## α-cristobalite SiO2(101) with 4.9 single silanols per nm², C atom (in C3H9O3Si; bonded to 3 H and Si; one of 2 alike) of the adsorbed product of the step O-SiMe3* + O3 → O-SiMe2(CH2-OOOH)* (earlier: SiMe3(NMe2) binds at O-H and loses NMe2 as HNMe2), coverage 0.61 per nm²
HSE06 ΔSCF on r2SCAN+rVV10 geometries results
remark: its lab check passed, but had no case like this; the product may have lower forms
C 1s core-level binding energy (CLBE, from the surface's pre-adsorption vacuum level, aligned to one measured peak): 289.72 eV

## monoclinic zirconia (P2₁/c, No. 14), Sr incorporated on the Zr sublattice
r2SCAN with HSE06 band edges + a polaron self-interaction correction results
remark: a charge may not be stable; the host's gap may be too narrow; the carriers probably lie mostly on the host's atoms
(0/-) CTL above the VBM: 1.11 eV
(0/-) CTL below the CBM: 4.09 eV
(-/2-) CTL above the VBM: 1.29 eV
(-/2-) CTL below the CBM: 3.92 eV

## Ti₂Ag (I4/mmm, No. 139)
r2SCAN + Boltzmann transport with electron-phonon scattering results
remark: this method missed its lab check
phonon-limited electrical resistivity along a at 295 K: 25.7 μΩ-cm
phonon-limited electrical resistivity along c at 295 K: 17.8 μΩ-cm
phonon-limited resistivity 3/Tr(σ) at 295 K: 22.4 μΩ-cm
carrier mean free path of the electrons at 295 K, as the ρλ product over the electron-phonon resistivity: 6.61 nm

## gas-phase reaction GeCl3(NiPr2) → GeHCl3 + iPrN=CMe2
PBE0-D3(BJ) results
remark: not checked against measurements
heat of reaction at 298 K (ΔH, negative if exothermic): 94.0 kJ mol⁻¹
entropy change of the reaction at 298 K and 1 bar: 190 J/(mol K)

## clean copper (110) surface, full inhibitor layer of (dimethylamino)trimethylsilane (bound by SiMe3(NMe2) → SiC5H14N* + ½ H2), lateral cell area 1.08 nm², 1.9 molecules per square nanometre
r2SCAN+rVV10 results
diameter of the largest hole left once the weakest-bound molecule is removed: 6.5 Å
θ_vdW: 0.78
maximum opening diameter: 2.9 Å
mean h_top of the molecules, measured from the surface: 5.2 Å

## the reaction Ni(CH2CHCH2)(Cp)* → Ni(CH2CHCH)(Cp)* + H* on Al/Ni-terminated NiAl(110)
harmonic transition-state theory on r2SCAN+rVV10//rev-vdW-DF2 results
remark: the same calculation in rev-vdW-DF2 missed its lab check on barriers
200 °C forward rate constant, log10(k/s⁻¹): 4.4
300 °C forward rate constant, log10(k/s⁻¹): 5.7
400 °C forward rate constant, log10(k/s⁻¹): 6.7
log10 of the site-normalized backward rate constant in s⁻¹ at unit coverages, 300 °C: -4.8
common logarithm of the reaction probability per molecule striking the surface from the gas at 300 °C: -5.5

## gas-phase dissociative electron attachment e⁻ + GaMeF2 → GaMeF⁻ + F
r2SCAN-D4//ωB97X-D3(BJ) results
remark: not checked against measurements
thermochemical onset at 0 K: 3.90 eV

## face-centered cubic Ir(100) with a 0.75 ML homoepitaxial adlayer of randomly occupied lattice sites, averaged over 2 configurations, surface cell area 118 Å²
r2SCAN meta-GGA results
remark: not checked against measurements
k∥-conserving fraction of electron reflection: 0.35
proportion of electrons scattered into another band on reflection: 0.44